formula & symmetry & system & functional & remark & result \\
\hline
CsLiF$_2$ & C2/c, monoclinic & p-type carriers & HSE06 + SOC & The holes are so heavy that they may hop rather than move in bands, which the calculation assumes & thermopower at 600 K for a doping level of 1e+18 cm⁻³ 874 μV/K; thermopower at 600 K for a doping level of 1e+19 cm⁻³ 676 μV/K; thermopower at 600 K for a doping level of 1e+20 cm⁻³ 477 μV/K; thermopower at 600 K for a doping level of 1e+21 cm⁻³ 280 μV/K \\
Ba3CaPdO6 & R-3c & at 300 K & r²SCAN & - & lattice thermal conductivity κ$_L$ 5.3 W/mK; isotope-pure lattice thermal conductivity (LTC) 5.4 W/mK; phonon thermal conductivity κ$_{ph}$ in grains of size 100 nm 3.6 W/mK; lattice contribution to the thermal diffusivity 2.4 mm²/s; C$_V$/V 2.18 MJ/(m³ K); heat-capacity-weighted relative anharmonic linewidth (% of phonon frequency) 1.6 \\
CaCl$_2$·2H$_2$O & Pbcn, orthorhombic & p-type carriers & HSE06 + SOC & - & peak relaxation-time-normalized power factor at 300 K 30 ×10¹⁰ W/(m K² s); peak relaxation-time-normalized power factor at 600 K 36 ×10¹⁰ W/(m K² s); peak relaxation-time-normalized power factor at 900 K 32 ×10¹⁰ W/(m K² s) \\
tetradymite-type Hf$_2$PTe$_2$ & R$\bar{3}$m, rhombohedral & - & r²SCAN & - & ρ(300 K) 42.0 micro-ohm cm \\
Dy$_2$HfS$_5$ & Pnma, orthorhombic & - & r²SCAN & - & one-dimensional rms displacement of Dy atoms at 298 K 0.079 Å; one-dimensional rms displacement of Hf atoms at 298 K 0.071 Å; one-dimensional rms displacement of S atoms at 298 K 0.080 Å \\
La$_3$SnO$_6$ & Cmc2$_1$, orthorhombic & p-type carriers & r2SCAN + SOC & The undoped crystal's own electrons and holes change the coefficient by 10 μV/K or more up to 10²⁰ per cm³ at 300 K, up to 10²⁰ at 600 K and up to 10²¹ at 900 K, and the second set's often at heavier doping and lower temperature too. Those values, of which some even have their sign reversed, hang on the gap, and on giving electrons and holes the same relaxation time. r2SCAN can close a real gap. HSE06 gives these bands no gap & peak relaxation-time-normalized power factor at 300 K 0.84 ×10¹⁰ W/(m K² s); peak relaxation-time-normalized power factor at 600 K 0.094 ×10¹⁰ W/(m K² s); peak relaxation-time-normalized power factor at 900 K 0.022 ×10¹⁰ W/(m K² s) \\
TeSeO & P2$_1$/m, monoclinic & - & r2SCAN + SOC & - & undoped Seebeck coefficient at 900 K -544 μV/K \\
ZnP & Pbca & holes & HSE06 + SOC & - & thermopower at 300 K for a doping level of 1e+18 cm⁻³ 462 μV/K; thermopower at 300 K for a doping level of 1e+19 cm⁻³ 266 μV/K; thermopower at 300 K for a doping level of 1e+20 cm⁻³ 94 μV/K; thermopower at 300 K for a doping level of 1e+21 cm⁻³ 21 μV/K \\
AgCd$_2$InS$_4$ & I$\bar{4}$2m, tetragonal & - & r²SCAN & - & hole Fröhlich coupling constant 0.95; Fröhlich α for electrons 0.44 \\
rock-salt RbBr & Fm-3m & - & r2SCAN+rVV10 & - & one-dimensional rms displacement of Rb atoms at 298 K 0.173 Å; one-dimensional rms displacement of Br atoms at 298 K 0.176 Å \\
ZnAl2Se2S2 & C2 & - & r²SCAN & - & energy above the convex hull 9 meV atom⁻¹; cohesion energy 3.89 eV per atom; D$_{calc}$ 3.59 g/cc \\
Ba$_3$Ta$_2$VO$_9$ & P$\bar{3}$m1, trigonal & - & r2SCAN+U & - & one-dimensional rms displacement of Ba atoms at 0 K 0.035 Å; one-dimensional rms displacement of Ta atoms at 0 K 0.026 Å; one-dimensional rms displacement of V atoms at 0 K 0.037 Å; one-dimensional rms displacement of O atoms at 0 K 0.057 Å \\
Mg2SiSe4 & Pnma & - & r²SCAN & - & hole Fröhlich mass 0.87 m_e; electron effective mass in the Fröhlich model 0.50 m_e \\
K$_2$Se$_3$ & Cmc2$_1$, orthorhombic & - & r2SCAN and r2SCAN+rVV10 & - & ε$_s$ 8.6 \\
Ta$_2$PtSe$_7$ & C2/m, monoclinic & p-type carriers & HSE06 + SOC & - & peak relaxation-time-normalized power factor at 300 K 0.66 ×10¹⁰ W/(m K² s); peak relaxation-time-normalized power factor at 600 K 3.0 ×10¹⁰ W/(m K² s); peak relaxation-time-normalized power factor at 900 K 5.6 ×10¹⁰ W/(m K² s) \\
PdGeO$_4$ & C2/m, monoclinic & at 300 kelvin & r2SCAN+rVV10 & - & lattice thermal conductivity along the a axis 6.9 W/mK; κ$_L$ along b 89 W/mK; LTC along the c-axis 92 W/mK \\